Relaxed structures from a DFT study of Mn on Ag's site at the 1/2⟨110⟩ edge dislocation in Ag (Fm-3m)

They can include metastable forms and reference structures, such as a clean host or a free molecule. Learned potentials proposed many of the starting structures, and made any amorphous part.

The defect in the dipole's cell (Ag743Mn, net moment 4.1 μB), relaxed in PBEsol with the first 500 atoms held:
744
Lattice="44.7243 0 0 0.0742 28.0606 2.4825 0 0 9.93" pbc="T T T"
Ag 2.851 1.278 0.74
Ag 17.828 1.309 0.727
Ag 5.831 1.37 0.713
Ag 8.823 1.406 0.7
Ag 11.834 1.407 0.698
Ag 14.84 1.382 0.706
Ag 26.768 0.944 0.816
Ag 29.738 0.881 0.825
Ag 32.713 0.858 0.827
Ag 35.686 0.871 0.828
Ag 38.652 0.923 0.821
Ag 41.619 1.02 0.801
Ag 23.794 1.052 0.793
Ag 44.594 1.149 0.772
Ag 20.813 1.187 0.76
Ag 2.205 8.219 0.763
Ag 18.615 8.267 0.823
Ag 4.942 8.344 0.886
Ag 15.89 8.344 0.969
Ag 7.666 8.354 1.034
Ag 10.408 8.318 1.119
Ag 13.159 8.323 1.093
Ag 7.291 3.689 1.427
Ag 10.323 3.689 1.405
Ag 13.361 3.683 1.412
Ag 16.388 3.652 1.448
Ag 22.384 3.413 1.539
Ag 1.283 3.509 1.516
Ag 19.396 3.549 1.497
Ag 4.277 3.631 1.471
Ag 36.99 10.206 1.524
Ag 39.812 10.262 1.542
Ag 28.304 3.215 1.581
Ag 31.247 3.175 1.585
Ag 34.188 3.17 1.587
Ag 37.128 3.201 1.586
Ag 25.353 3.294 1.567
Ag 40.073 3.27 1.574
Ag 43.03 3.377 1.551
Ag 42.62 10.367 1.566
Ag 0.684 10.513 1.605
Ag 39.712 17.345 1.584
Ag 3.462 10.659 1.667
Ag 6.243 10.733 1.748
Ag 17.342 10.686 1.708
Ag 42.49 17.479 1.653
Ag 0.55 17.631 1.697
Ag 3.353 17.748 1.724
Ag 6.171 17.817 1.743
Ag 14.646 17.824 1.748
Ag 9.02 10.729 1.817
Ag 11.79 10.718 1.832
Ag 14.562 10.723 1.789
Ag 8.997 17.844 1.758
Ag 11.822 17.844 1.761
Ag 8.808 5.973 2.09
Ag 11.844 5.965 2.076
Ag 14.892 5.957 2.115
Ag 17.975 5.896 2.209
Ag 5.738 5.956 2.161
Ag 41.464 5.625 2.344
Ag 23.972 5.651 2.331
Ag 44.409 5.737 2.311
Ag 21.005 5.773 2.288
Ag 2.676 5.865 2.253
Ag 29.819 5.511 2.363
Ag 32.726 5.492 2.366
Ag 35.631 5.503 2.367
Ag 38.542 5.545 2.361
Ag 26.904 5.562 2.354
Ag 38.371 12.588 2.378
Ag 41.173 12.672 2.41
Ag 43.964 12.809 2.443
Ag 7.437 27.154 2.445
Ag 10.408 27.176 2.444
Ag 13.383 27.163 2.445
Ag 2.026 12.96 2.481
Ag 4.818 13.067 2.527
Ag 40.976 19.775 2.482
Ag 40.269 26.726 2.541
Ag 43.249 26.849 2.509
Ag 1.503 26.981 2.479
Ag 19.326 27.015 2.471
Ag 4.472 27.089 2.455
Ag 16.354 27.112 2.452
Ag 7.614 13.105 2.576
Ag 10.404 13.104 2.605
Ag 13.193 13.098 2.594
Ag 15.985 13.076 2.55
Ag 43.745 19.926 2.555
Ag 1.839 20.052 2.575
Ag 4.688 20.14 2.578
Ag 7.549 20.188 2.581
Ag 10.413 20.203 2.584
Ag 13.275 20.193 2.583
Ag 34.289 26.625 2.573
Ag 37.287 26.649 2.564
Ag 1.36 1.215 3.238
Ag 4.34 1.331 3.207
Ag 19.32 1.252 3.226
Ag 7.325 1.394 3.187
Ag 10.328 1.41 3.181
Ag 13.339 1.399 3.183
Ag 16.335 1.353 3.197
Ag 34.17 7.833 3.171
Ag 37.033 7.854 3.174
Ag 39.893 7.911 3.177
Ag 42.737 8.008 3.181
Ag 0.821 8.142 3.21
Ag 39.749 14.986 3.238
Ag 28.253 0.907 3.305
Ag 31.225 0.865 3.309
Ag 34.2 0.86 3.31
Ag 37.169 0.891 3.308
Ag 25.282 0.993 3.289
Ag 40.134 0.966 3.295
Ag 22.304 1.118 3.26
Ag 43.105 1.082 3.269
Ag 19.987 8.192 3.252
Ag 3.578 8.291 3.299
Ag 42.539 15.107 3.282
Ag 0.601 15.26 3.319
Ag 17.251 8.322 3.375
Ag 6.304 8.363 3.445
Ag 3.395 15.386 3.351
Ag 6.198 15.457 3.383
Ag 9.004 15.478 3.409
Ag 11.808 15.476 3.415
Ag 14.612 15.46 3.395
Ag 0.195 22.325 3.434
Ag 3.134 22.431 3.405
Ag 6.052 22.502 3.391
Ag 8.961 22.537 3.387
Ag 11.866 22.54 3.388
Ag 14.774 22.515 3.392
Ag 14.527 8.338 3.522
Ag 41.941 22.197 3.485
Ag 9.034 8.334 3.572
Ag 11.785 8.315 3.603
Ag 38.895 22.092 3.571
Ag 5.781 3.67 3.93
Ag 8.806 3.692 3.894
Ag 11.843 3.686 3.887
Ag 14.876 3.675 3.91
Ag 23.871 3.349 4.037
Ag 41.549 3.32 4.047
Ag 44.516 3.442 4.017
Ag 20.892 3.481 4.002
Ag 2.778 3.575 3.977
Ag 17.894 3.609 3.955
Ag 38.402 10.228 4.015
Ag 41.218 10.309 4.035
Ag 26.83 3.249 4.058
Ag 29.776 3.19 4.066
Ag 32.718 3.168 4.068
Ag 35.658 3.181 4.069
Ag 38.599 3.23 4.064
Ag 44.016 10.436 4.065
Ag 2.073 10.59 4.115
Ag 41.101 17.405 4.104
Ag 4.852 10.708 4.189
Ag 15.952 10.715 4.233
Ag 43.88 17.557 4.16
Ag 1.949 17.695 4.195
Ag 4.76 17.789 4.216
Ag 7.584 17.835 4.234
Ag 10.41 17.846 4.244
Ag 13.234 17.837 4.239
Ag 43.327 24.556 4.23
Ag 1.575 24.684 4.197
Ag 4.529 24.784 4.176
Ag 7.472 24.844 4.168
Ag 16.298 24.805 4.175
Ag 10.412 24.866 4.168
Ag 13.353 24.854 4.169
Ag 7.633 10.738 4.27
Ag 10.406 10.721 4.314
Ag 13.175 10.72 4.3
Ag 37.328 24.352 4.319
Ag 40.337 24.427 4.273
Ag 16.433 5.937 4.64
Ag 7.278 5.972 4.6
Ag 10.327 5.968 4.559
Ag 13.363 5.963 4.571
Ag 19.499 5.839 4.736
Ag 4.199 5.92 4.693
Ag 28.363 5.532 4.842
Ag 31.273 5.498 4.847
Ag 34.178 5.494 4.849
Ag 37.086 5.52 4.848
Ag 25.441 5.602 4.827
Ag 40.001 5.581 4.837
Ag 22.495 5.708 4.795
Ag 42.932 5.678 4.812
Ag 1.173 5.801 4.769
Ag 39.773 12.623 4.877
Ag 42.57 12.736 4.909
Ag 0.633 12.886 4.944
Ag 39.609 19.711 4.902
Ag 2.988 27.04 4.948
Ag 5.954 27.127 4.931
Ag 14.869 27.143 4.93
Ag 17.839 27.069 4.942
Ag 8.922 27.17 4.926
Ag 11.896 27.174 4.927
Ag 3.421 13.022 4.986
Ag 6.216 13.094 5.035
Ag 42.354 19.851 5.01
Ag 38.779 26.68 5.037
Ag 41.759 26.784 5.008
Ag 44.739 26.916 4.976
Ag 20.815 26.952 4.968
Ag 9.01 13.107 5.078
Ag 11.798 13.101 5.087
Ag 14.588 13.092 5.058
Ag 0.425 19.994 5.052
Ag 3.261 20.101 5.06
Ag 6.118 20.168 5.062
Ag 8.981 20.199 5.065
Ag 11.844 20.201 5.067
Ag 14.705 20.178 5.064
Ag 35.791 26.632 5.053
Ag 44.594 1.149 5.736
Ag 20.813 1.187 5.725
Ag 2.851 1.278 5.705
Ag 17.828 1.309 5.692
Ag 5.831 1.37 5.678
Ag 8.823 1.406 5.665
Ag 11.834 1.407 5.663
Ag 14.84 1.382 5.671
Ag 35.602 7.84 5.655
Ag 38.464 7.878 5.658
Ag 41.318 7.954 5.66
Ag 44.147 8.07 5.673
Ag 2.206 8.219 5.728
Ag 41.145 15.039 5.744
Ag 26.768 0.944 5.781
Ag 29.738 0.881 5.79
Ag 32.713 0.858 5.792
Ag 35.686 0.87 5.793
Ag 38.651 0.923 5.786
Ag 41.619 1.02 5.766
Ag 23.794 1.052 5.758
Ag 18.615 8.267 5.788
Ag 43.932 15.184 5.784
Ag 1.997 15.329 5.818
Ag 4.796 15.429 5.849
Ag 4.942 8.344 5.851
Ag 15.89 8.344 5.934
Ag 7.601 15.472 5.88
Ag 10.407 15.479 5.898
Ag 13.21 15.471 5.89
Ag 43.437 22.262 5.939
Ag 1.668 22.382 5.9
Ag 4.594 22.471 5.879
Ag 7.507 22.523 5.871
Ag 10.414 22.542 5.87
Ag 13.32 22.531 5.872
Ag 16.231 22.489 5.879
Ag 7.666 8.354 5.999
Ag 40.428 22.137 6.005
Ag 10.408 8.318 6.084
Ag 13.159 8.323 6.058
Ag 4.277 3.631 6.436
Ag 7.291 3.689 6.392
Ag 10.324 3.689 6.37
Ag 13.361 3.683 6.378
Ag 16.388 3.652 6.413
Ag 28.304 3.215 6.546
Ag 25.353 3.294 6.532
Ag 40.073 3.27 6.54
Ag 22.384 3.413 6.504
Ag 43.03 3.377 6.516
Ag 1.283 3.509 6.481
Ag 19.396 3.549 6.462
Ag 36.99 10.206 6.489
Ag 39.812 10.262 6.507
Ag 42.62 10.367 6.531
Ag 39.712 17.345 6.549
Ag 31.247 3.175 6.55
Ag 34.188 3.17 6.552
Ag 37.128 3.201 6.55
Ag 0.684 10.512 6.57
Ag 3.462 10.659 6.632
Ag 42.49 17.479 6.618
Ag 8.942 24.859 6.65
Ag 6.243 10.733 6.713
Ag 17.343 10.687 6.673
Ag 0.55 17.631 6.662
Ag 3.353 17.748 6.689
Ag 6.171 17.817 6.708
Ag 8.997 17.844 6.723
Ag 11.822 17.844 6.725
Ag 14.646 17.824 6.713
Ag 41.834 24.489 6.733
Ag 0.092 24.622 6.695
Ag 3.054 24.738 6.667
Ag 6.001 24.819 6.653
Ag 14.825 24.834 6.654
Ag 17.773 24.765 6.664
Ag 11.883 24.864 6.651
Ag 9.02 10.73 6.781
Ag 11.79 10.718 6.797
Ag 14.563 10.723 6.754
Ag 38.835 24.379 6.779
Ag 11.843 5.965 7.041
Ag 5.738 5.956 7.126
Ag 8.807 5.973 7.055
Ag 14.893 5.957 7.08
Ag 2.676 5.865 7.218
Ag 17.974 5.896 7.174
Ag 29.819 5.511 7.328
Ag 32.726 5.492 7.331
Ag 35.631 5.503 7.332
Ag 38.542 5.546 7.326
Ag 26.904 5.562 7.319
Ag 41.464 5.625 7.309
Ag 23.972 5.651 7.296
Ag 44.409 5.737 7.276
Ag 21.005 5.773 7.252
Ag 38.371 12.589 7.343
Ag 41.173 12.673 7.375
Ag 43.964 12.809 7.408
Ag 2.026 12.96 7.446
Ag 40.976 19.775 7.447
Ag 1.503 26.981 7.444
Ag 19.326 27.015 7.436
Ag 4.472 27.089 7.42
Ag 16.354 27.112 7.416
Ag 7.437 27.154 7.41
Ag 10.408 27.176 7.409
Ag 13.383 27.163 7.411
Ag 4.818 13.067 7.492
Ag 7.614 13.105 7.541
Ag 15.985 13.076 7.515
Ag 43.745 19.926 7.52
Ag 1.839 20.052 7.54
Ag 4.688 20.14 7.543
Ag 7.549 20.188 7.546
Ag 10.413 20.203 7.549
Ag 13.275 20.193 7.548
Ag 34.289 26.625 7.538
Ag 37.287 26.649 7.529
Ag 40.269 26.726 7.506
Ag 43.249 26.849 7.474
Ag 10.404 13.104 7.57
Ag 13.192 13.098 7.559
Ag 10.327 1.41 8.146
Ag 13.339 1.398 8.148
Ag 34.17 7.833 8.136
Ag 37.033 7.854 8.139
Ag 39.893 7.911 8.141
Ag 42.737 8.008 8.146
Ag 22.304 1.118 8.225
Ag 43.105 1.082 8.234
Ag 1.36 1.215 8.203
Ag 4.34 1.331 8.172
Ag 19.32 1.252 8.191
Ag 7.325 1.394 8.152
Ag 16.335 1.353 8.162
Ag 0.821 8.142 8.175
Ag 19.987 8.192 8.217
Ag 39.749 14.986 8.203
Ag 42.539 15.107 8.247
Ag 28.253 0.907 8.27
Ag 31.225 0.865 8.274
Ag 34.2 0.86 8.275
Ag 37.169 0.891 8.273
Ag 25.282 0.993 8.254
Ag 40.134 0.966 8.26
Ag 3.578 8.291 8.264
Ag 17.251 8.322 8.34
Ag 0.601 15.26 8.284
Ag 3.395 15.386 8.316
Ag 6.198 15.457 8.348
Ag 6.304 8.363 8.41
Ag 9.004 15.478 8.374
Ag 11.808 15.476 8.38
Ag 14.612 15.46 8.36
Ag 41.941 22.198 8.45
Ag 0.196 22.325 8.399
Ag 3.134 22.43 8.37
Ag 6.052 22.502 8.356
Ag 8.961 22.537 8.352
Ag 11.866 22.54 8.353
Ag 14.774 22.515 8.357
Ag 9.034 8.333 8.537
Ag 14.527 8.338 8.487
Ag 38.895 22.092 8.536
Ag 11.785 8.315 8.568
Ag 2.778 3.575 8.942
Ag 17.894 3.609 8.92
Ag 5.782 3.67 8.895
Ag 8.805 3.692 8.86
Ag 11.843 3.686 8.852
Ag 14.877 3.675 8.874
Ag 26.83 3.249 9.023
Ag 29.776 3.19 9.031
Ag 32.718 3.168 9.033
Ag 35.658 3.181 9.034
Ag 38.599 3.23 9.029
Ag 23.871 3.349 9.002
Ag 41.55 3.319 9.012
Ag 44.516 3.442 8.982
Ag 20.893 3.481 8.967
Ag 38.402 10.228 8.98
Ag 41.218 10.309 9
Ag 44.016 10.436 9.03
Ag 2.073 10.59 9.08
Ag 41.101 17.405 9.068
Ag 43.88 17.557 9.124
Ag 4.529 24.783 9.141
Ag 7.472 24.844 9.133
Ag 16.298 24.805 9.14
Ag 10.413 24.866 9.133
Ag 13.353 24.854 9.134
Ag 4.852 10.708 9.154
Ag 7.633 10.737 9.235
Ag 15.952 10.715 9.198
Ag 1.949 17.695 9.159
Ag 4.761 17.789 9.18
Ag 7.584 17.835 9.198
Ag 10.41 17.847 9.208
Ag 13.234 17.837 9.203
Ag 40.337 24.427 9.238
Ag 43.327 24.556 9.195
Ag 1.575 24.684 9.162
Ag 10.405 10.721 9.279
Ag 13.175 10.721 9.265
Ag 37.328 24.352 9.284
Ag 10.328 5.968 9.524
Ag 13.363 5.963 9.535
Ag 16.434 5.937 9.606
Ag 7.278 5.973 9.566
Ag 1.173 5.801 9.734
Ag 19.5 5.839 9.701
Ag 4.199 5.92 9.658
Ag 28.363 5.532 9.807
Ag 31.273 5.498 9.812
Ag 34.178 5.494 9.814
Ag 37.086 5.52 9.813
Ag 25.441 5.602 9.792
Ag 40.001 5.581 9.802
Ag 22.495 5.708 9.76
Ag 42.932 5.678 9.777
Ag 39.773 12.623 9.842
Ag 42.57 12.736 9.874
Ag 0.633 12.886 9.909
Ag 39.609 19.711 9.866
Ag 44.739 26.916 9.94
Ag 2.988 27.04 9.912
Ag 20.815 26.952 9.932
Ag 5.954 27.127 9.895
Ag 14.869 27.143 9.894
Ag 17.839 27.069 9.906
Ag 8.921 27.17 9.89
Ag 11.896 27.174 9.892
Ag 3.421 13.022 9.951
Ag 6.216 13.094 10
Ag 9.01 13.106 10.043
Ag 14.588 13.092 10.023
Ag 42.354 19.851 9.974
Ag 0.425 19.994 10.016
Ag 3.261 20.101 10.024
Ag 6.118 20.168 10.026
Ag 8.981 20.199 10.029
Ag 11.844 20.201 10.031
Ag 14.705 20.178 10.028
Ag 35.791 26.632 10.017
Ag 38.779 26.68 10.001
Ag 41.759 26.784 9.972
Ag 11.798 13.101 10.052
Ag 35.602 7.84 10.62
Ag 38.464 7.878 10.623
Ag 41.318 7.954 10.625
Ag 44.147 8.07 10.638
Ag 41.145 15.039 10.708
Ag 43.932 15.184 10.748
Ag 1.997 15.329 10.782
Ag 4.796 15.429 10.813
Ag 7.601 15.472 10.844
Ag 4.595 22.471 10.843
Ag 7.507 22.523 10.835
Ag 10.414 22.542 10.834
Ag 13.32 22.531 10.836
Ag 16.231 22.489 10.843
Ag 10.406 15.479 10.862
Ag 13.21 15.471 10.854
Ag 43.437 22.262 10.903
Ag 1.668 22.382 10.864
Ag 40.428 22.137 10.969
Ag 3.054 24.739 11.631
Ag 6.002 24.819 11.617
Ag 14.825 24.834 11.618
Ag 17.773 24.765 11.628
Ag 8.943 24.859 11.614
Ag 11.883 24.864 11.615
Ag 38.835 24.379 11.743
Ag 41.834 24.489 11.697
Ag 0.092 24.622 11.659
Ag 21.371 8.113 0.734
Ag 28.516 10.225 1.527
Ag 31.339 10.193 1.512
Ag 34.164 10.189 1.512
Ag 25.703 10.293 1.551
Ag 22.903 10.407 1.585
Ag 20.122 10.562 1.635
Ag 25.842 17.372 1.571
Ag 23.061 17.514 1.648
Ag 20.274 17.664 1.697
Ag 17.467 17.768 1.725
Ag 32.773 19.719 2.149
Ag 30.025 19.7 2.208
Ag 35.52 19.691 2.204
Ag 32.76 12.557 2.337
Ag 35.565 12.558 2.349
Ag 38.247 19.675 2.344
Ag 27.154 12.615 2.383
Ag 29.957 12.569 2.351
Ag 24.357 12.707 2.421
Ag 27.3 19.699 2.351
Ag 21.568 12.854 2.458
Ag 18.78 12.996 2.5
Ag 24.574 19.802 2.485
Ag 25.291 26.754 2.535
Ag 22.306 26.884 2.501
Ag 21.804 19.959 2.551
Ag 18.985 20.079 2.572
Ag 16.135 20.155 2.579
Ag 31.276 26.629 2.572
Ag 28.275 26.665 2.561
Ag 31.308 7.837 3.17
Ag 25.595 7.934 3.178
Ag 28.447 7.868 3.172
Ag 22.768 8.043 3.196
Ag 31.373 14.935 3.153
Ag 34.161 14.929 3.152
Ag 36.953 14.932 3.188
Ag 25.789 15.016 3.237
Ag 28.581 14.954 3.184
Ag 23 15.147 3.288
Ag 20.212 15.297 3.324
Ag 17.415 15.407 3.36
Ag 20.631 22.357 3.43
Ag 17.692 22.454 3.403
Ag 23.611 22.229 3.479
Ag 26.656 22.114 3.571
Ag 29.732 22.069 3.656
Ag 32.777 22.068 3.679
Ag 35.818 22.06 3.654
Ag 29.999 17.311 3.948
Ag 32.768 17.316 3.92
Ag 35.541 17.3 3.949
Ag 27.108 10.249 4.021
Ag 29.927 10.204 4.001
Ag 32.751 10.19 3.993
Ag 35.577 10.194 3.999
Ag 24.301 10.341 4.049
Ag 27.223 17.331 4.026
Ag 38.32 17.309 4.025
Ag 21.511 10.484 4.09
Ag 24.446 17.437 4.106
Ag 18.733 10.634 4.151
Ag 21.669 17.593 4.16
Ag 18.871 17.723 4.195
Ag 16.058 17.801 4.22
Ag 22.227 24.589 4.223
Ag 19.253 24.715 4.192
Ag 31.259 24.347 4.346
Ag 34.298 24.343 4.347
Ag 28.229 24.368 4.318
Ag 25.218 24.457 4.268
Ag 31.396 19.714 4.646
Ag 34.149 19.71 4.646
Ag 28.555 12.587 4.847
Ag 31.358 12.561 4.824
Ag 34.162 12.555 4.822
Ag 36.968 12.568 4.845
Ag 28.661 19.684 4.758
Ag 36.885 19.673 4.751
Ag 25.754 12.653 4.884
Ag 22.962 12.777 4.923
Ag 25.941 19.735 4.91
Ag 20.175 12.93 4.96
Ag 17.383 13.046 5.007
Ag 23.195 19.885 5.008
Ag 20.399 20.025 5.048
Ag 26.783 26.702 5.034
Ag 23.798 26.817 5.001
Ag 17.562 20.122 5.058
Ag 29.773 26.642 5.052
Ag 32.782 26.624 5.056
Ag 29.976 14.94 5.649
Ag 32.766 14.932 5.63
Ag 35.556 14.927 5.649
Ag 29.876 7.849 5.654
Ag 32.739 7.832 5.652
Ag 27.019 7.896 5.659
Ag 24.178 7.983 5.667
Ag 21.371 8.113 5.698
Ag 27.185 14.972 5.694
Ag 38.351 14.95 5.695
Ag 24.395 15.075 5.748
Ag 21.607 15.225 5.789
Ag 18.815 15.36 5.825
Ag 16.014 15.44 5.861
Ag 22.114 22.296 5.933
Ag 19.158 22.41 5.897
Ag 25.121 22.168 6.001
Ag 28.195 22.079 6.102
Ag 37.353 22.066 6.101
Ag 31.258 22.068 6.156
Ag 34.293 22.063 6.157
Ag 31.382 17.315 6.414
Ag 34.153 17.309 6.409
Ag 28.516 10.226 6.492
Ag 31.339 10.193 6.477
Ag 34.164 10.189 6.476
Ag 25.703 10.293 6.517
Ag 28.605 17.311 6.482
Ag 36.929 17.296 6.466
Ag 22.903 10.407 6.55
Ag 20.122 10.563 6.6
Ag 25.842 17.371 6.569
Ag 23.06 17.516 6.621
Ag 20.273 17.664 6.661
Ag 17.467 17.768 6.691
Ag 23.719 24.522 6.727
Ag 20.737 24.656 6.688
Ag 32.779 24.346 6.833
Ag 35.816 24.342 6.819
Ag 26.722 24.399 6.777
Ag 29.741 24.351 6.818
Ag 32.772 19.718 7.113
Ag 30.026 19.704 7.171
Ag 35.52 19.691 7.17
Ag 29.956 12.572 7.316
Ag 32.759 12.558 7.303
Ag 35.564 12.559 7.314
Ag 27.3 19.676 7.327
Ag 38.247 19.675 7.31
Ag 27.154 12.619 7.351
Ag 24.358 12.711 7.386
Ag 21.569 12.855 7.423
Ag 24.572 19.81 7.448
Ag 18.78 12.997 7.465
Ag 21.804 19.96 7.517
Ag 18.984 20.079 7.537
Ag 16.135 20.155 7.544
Ag 31.276 26.629 7.537
Ag 28.276 26.664 7.527
Ag 25.291 26.753 7.501
Ag 22.306 26.884 7.467
Ag 31.307 7.838 8.135
Ag 25.596 7.935 8.144
Ag 28.447 7.87 8.138
Ag 31.368 14.937 8.117
Ag 34.158 14.929 8.117
Ag 22.769 8.044 8.161
Ag 36.952 14.932 8.152
Ag 25.797 15.036 8.21
Ag 28.573 14.97 8.158
Ag 23.003 15.147 8.251
Ag 20.214 15.298 8.29
Ag 17.416 15.407 8.325
Ag 23.608 22.232 8.446
Ag 20.63 22.358 8.394
Ag 17.692 22.454 8.368
Ag 26.654 22.106 8.534
Ag 29.733 22.068 8.621
Ag 32.774 22.066 8.645
Ag 35.818 22.06 8.619
Ag 29.977 17.311 8.916
Ag 32.768 17.315 8.885
Ag 35.541 17.3 8.914
Ag 29.927 10.207 8.966
Ag 32.752 10.188 8.957
Ag 35.578 10.194 8.964
Ag 24.302 10.346 9.014
Ag 27.108 10.253 8.986
Mn 27.224 17.335 8.99
Ag 38.321 17.309 8.989
Ag 21.511 10.483 9.055
Ag 18.733 10.634 9.116
Ag 24.47 17.434 9.066
Ag 21.669 17.594 9.124
Ag 18.871 17.723 9.16
Ag 16.057 17.801 9.185
Ag 25.221 24.451 9.234
Ag 22.225 24.59 9.189
Ag 19.252 24.715 9.157
Ag 31.259 24.348 9.312
Ag 34.298 24.342 9.312
Ag 28.228 24.365 9.281
Ag 31.394 19.713 9.612
Ag 34.147 19.709 9.61
Ag 28.658 19.669 9.721
Ag 36.884 19.673 9.716
Ag 28.555 12.591 9.813
Ag 31.359 12.561 9.788
Ag 34.163 12.555 9.788
Ag 36.968 12.568 9.81
Ag 25.756 12.66 9.849
Ag 22.961 12.776 9.886
Ag 20.174 12.93 9.926
Ag 25.946 19.716 9.865
Ag 17.383 13.045 9.972
Ag 23.2 19.883 9.974
Ag 20.402 20.024 10.012
Ag 17.563 20.122 10.024
Ag 29.773 26.641 10.016
Ag 32.783 26.624 10.021
Ag 26.783 26.701 9.999
Ag 23.8 26.815 9.966
Ag 29.876 7.85 10.618
Ag 32.739 7.832 10.617
Ag 27.019 7.897 10.623
Ag 24.178 7.984 10.632
Ag 29.98 14.937 10.615
Ag 32.767 14.932 10.594
Ag 35.557 14.927 10.614
Ag 27.186 14.993 10.649
Ag 38.352 14.95 10.66
Ag 24.391 15.071 10.713
Ag 21.607 15.224 10.754
Ag 16.014 15.44 10.826
Ag 18.814 15.36 10.79
Ag 22.115 22.294 10.898
Ag 19.159 22.41 10.861
Ag 25.124 22.161 10.966
Ag 28.199 22.08 11.063
Ag 31.257 22.068 11.122
Ag 34.293 22.063 11.12
Ag 37.353 22.066 11.066
Ag 28.604 17.317 11.411
Ag 31.383 17.315 11.371
Ag 34.154 17.309 11.375
Ag 36.929 17.296 11.43
Ag 26.722 24.398 11.742
Ag 23.721 24.52 11.691
Ag 20.737 24.655 11.653
Ag 32.779 24.345 11.798
Ag 35.815 24.342 11.783
Ag 29.741 24.351 11.784
